Compound; Symmetry; System; Method; Remark; Result
NiF; Cmmm; -; r2SCAN+U; -; "mass density 5.79 g/cc; formation energy with respect to competing phases 733 meV/atom"
RbBe2F5; C2; gap: HSE06, wavelength: 589, thickness: 500; r2SCAN with independent particles and HSE06's gap; -; high-frequency dielectric constant ε∞ in the independent-particle approximation 1.78
LuScW2N6; Cm; -; r2SCAN+rVV10; without LO-TO splitting; highest phonon wavenumber at q = 0 (without LO–TO splitting) 971 1/cm
YHgTlPb; Pmmm; -; r2SCAN meta-GGA; -; formation energy from the elements -0.38 eV per atom
CsH2F3; C2; -; DD-r2SCANH with spin-orbit coupling; -; calculated band gap 13.09 eV
BaMo6S8; R-3; wavelength: 555, thickness: 200; r2SCAN meta-GGA; -; "reflectance R at λ = 555 nm 43 %; plasmonic FOM (−Re ε/Im ε) at 555 nm 0.00; perceptual lightness L* 71; color coordinate a* -5; CIELAB yellow-blue coordinate b* 2; CIELAB chroma C*ab 5"
Th4Si3Te2; P-6m2; -; r2SCAN meta-GGA; -; K0 85 GPa
MgHfH4; R-3m; -; DFT (PBEsol); -; electrical resistivity at 300 K 14.9 μΩ·cm
Ti2NbGa; Cmcm; -; r2SCAN meta-GGA; -; formation energy with respect to competing phases -9 meV/atom
Cr5O12; R-3; -; r2SCAN+U; -; "minimum splitting between the top two valence bands near the VBM 0.00 eV; effective hole mass mh* along the direction of smallest mass 20.24 m₀; highest hole effective mass in any crystal direction 30.12 m₀; splitting between the top two valence bands at the VBM 0.07 eV; energy separation between the CBM and the opposite-spin conduction band edge 0.00 eV; splitting between the spin-up and spin-down valence band maxima 0.00 eV"
TaOs; Pm-3m; -; r2SCAN meta-GGA; -; formation energy from the elements -0.26 eV per atom
NaCu3Te2; C2/m; -; the Wannier-Mott model (on r2SCAN's masses and permittivity); -; "Wannier exciton Bohr radius aX 42.4 Å; Wannier–Mott exciton Rydberg energy Ry* 0.017 eV"
TiPN3; C2/c; -; HSE06 hybrid DFT; -; calculated band gap 1.66 eV
La4P3Se; Pm-3m; -; phonons alone in PBEsol, at 300 K; -; electronic mean free path ℓ at room temperature 12.1 nm
Li3PdH3; P4/mmm; -; r2SCAN meta-GGA; -; net magnetization 0.00 Bohr magnetons per atom
ScCuGe; P-62m; -; r2SCAN+rVV10; -; "mass density 6.29 g/cc; formation energy with respect to competing phases -63 meV/atom; cohesive energy 4.86 eV per atom; density of states at the Fermi energy 0.15 per eV per atom"
Pb3InS3Br; R3m; -; r2SCAN+rVV10; -; volume per atom 28.3 Å3/atom
Na2CdSiSe4; I-42m; -; r2SCAN+rVV10; -; volume per atom 23.4 Å3/atom
Li4ZnO3; I-4m2; -; the Bethe-Salpeter equation (on r2SCAN's bands); -; "lowest singlet exciton binding energy from the Bethe–Salpeter equation 0.830 eV; energy separation from S1 to the first bright excitonic state 0.000 meV; first bright exciton's total oscillator strength 3.39 per nm³; first bright exciton's oscillator strength in its most strongly absorbed polarisation 5.1 per nm³; singlet–triplet energy gap ΔEST 194.9 meV"
RhO2; Pa-3; -; r2SCAN meta-GGA; -; calculated band gap 0.00 eV
Cs2RbCuS2; C2/c; -; r2SCAN+rVV10; -; formation energy from the elements -1.09 eV per atom
Ga5Sn2As7I2; Imm2; -; r2SCAN+rVV10; -; volume per atom 26.7 Å3/atom
SrPdCl6; R-3m; -; HSE06 hybrid DFT; -; calculated minimum direct energy gap 1.77 eV
NaInO2; R-3m; -; r2SCAN, averaged at 300 K; -; average hole effective mass 2.94 m₀
Ni5InP; P4/mmm; -; phonons alone in PBEsol, at 300 K; -; electronic mean free path ℓ at room temperature 23.8 nm
ICl; P21/c; -; r2SCAN+rVV10 with independent particles and HSE06's gap, at 589 nm; -; "Δn at 589 nm (for hν < direct Eg) 0.773; refractive index at 589 nm (for photon energies below the direct gap) 2.58"
ReAsTe; Pmn2_1; -; HSE06 hybrid DFT; -; calculated band gap 0.26 eV
HgI2; I-42d; -; at 0 K, r2SCAN+rVV10; -; "maximum clamped Pockels coefficient r^S 31.69 pm/V; largest product of refractive index cubed and clamped Pockels coefficient 387.5 pm/V; clamped n³r/ε in the optimal direction (ε parallel to the applied field) 24.27 pm/V"
In7Ta4F24; P-1; -; r2SCAN+rVV10; -; formation energy from the elements -2.83 eV per atom
MgCN2; R-3m; -; HSE06 hybrid DFT; -; calculated minimum direct energy gap 5.94 eV
Ni2ZrSi; P6_3/mmc; -; r2SCAN meta-GGA; the magnetic order is undecided; net magnetization 0.06 Bohr magnetons per atom
CsCl-type LiPd; Pm-3m; -; r2SCAN meta-GGA; -; formation energy from the elements -0.39 eV per atom